Simulation summary

Ca2TiVN4 in P4mm, double counting: fixed, bands: pbesol, kelvin: 600 | PBEsol+DMFT at 600 K with a fixed double counting, paramagnetic | paramagnet's gap by DMFT 0.0 eV | mass enhancement by DMFT 3.15 | electronic heat capacity coefficient γ by DMFT, per formula unit 26.4 mJ/(mol K²) | paramagnet's largest lasting local moment along one axis by DMFT 0.78 μB | largest instantaneous local moment along one axis by DMFT 1.69 μB
hexagonal Y-Co-Al compound YCo3Al2 in P6/mmm | DFT-PBEsol (remark: the magnetic order is undecided) | largest atomic moment 0.56 μB | magnetisation 0.00 T | size of the spin polarisation at Fermi level 0.00 % | lead of parallel spins over the best other order -1 meV per magnetic atom
triclinic GaCrGeS5 in P-1 | r2SCAN+rVV10 | volume 20.7 Å³ per atom
triclinic chromium hafnium oxide CrHfO5 in P-1 | r2SCAN+rVV10 | formation energy -2.64 eV per atom